At the r2SCAN meta-GGA level, a neutral Ge-on-Sn antisite (site 2 of 3) in Sn3Ge4Si3 (space group Cm) (30-atom cell) shows a theoretical widest gap near the Fermi level of 0.355 eV and a theoretical gap between filled and empty levels of 0.355 eV.

According to r²SCAN+rVV10, a neutral Pb vacancy in tetragonal PbTiO3 (space group P4mm) (under +2% of biaxial strain in the (001) plane, 40-atom cell) has a theoretical widest gap near the Fermi level of 2.179 eV and a theoretical gap between filled and empty levels of 0.000 eV.